First-principles data

DFT (r2SCAN) run on Sc₂Cu₂Ag (P4/mbm, #127) finished: average Bader volume of Sc = 11.4 Å³, average Bader volume of Cu = 19.5 Å³, average Bader volume of Ag = 24.1 Å³
DFT (r2SCAN) run on CaLaYAg (P4mm, #99) finished: elastic stiffness C11 = 59.9 GPa, elastic stiffness C12 = 16.2 GPa, elastic stiffness C13 = 23.7 GPa, elastic stiffness C33 = 44.9 GPa, elastic stiffness C44 = 22.0 GPa, elastic stiffness C66 = 15.6 GPa
r2SCAN+rVV10 run on C₁₂H₁₂CoN₄O₄ (C2/c, #15) finished: shear modulus = 5.6 GPa, elastic modulus = 15.1 GPa, Poisson's ratio = 0.35, mass density = 1.76 g/cm^3, B = 15.3 GPa, universal anisotropic index = 5.2
DFT (r2SCAN) run on La₂MgAg₄Al₃ (P-4m2, #115) finished: plasma energy = 3.94 eV, rms Fermi velocity ⟨v_F²⟩^(1/2) = 4.45 ×10⁵ m/s, resistivity–mean free path product (ρλ) = 15.8 ×10⁻¹⁶ Ω m², ħω_p,min = 3.19 eV, plasma frequency along the direction where it is highest = 4.27 eV, ρ × λ (best axis) = 13.5 ×10⁻¹⁶ Ω m²